DFT results

Calculations on gaseous GeBr3I (name: tribromoiodogermane) with r2SCAN-D4//ωB97X-D3(BJ) (remark: not checked against measurements) yield an adiabatic ionisation energy of 9.54 eV and an adiabatic electron affinity (AEA) of 2.59 eV.
With ωB97M-V//ωB97X-D3(BJ), we obtain for gaseous CH3CH2S (remark: not checked against measurements) an adiabatic IE with rearrangement upon ionization of 7.13 eV.